Zr2Ta3W (R-3m) / r2SCAN meta-GGA / calculated band gap with spin-orbit coupling 0.00 eV
tetragonal Ca2CoGa4Ge2 (No. 139) / r2SCAN meta-GGA / volume 19 Å³/atom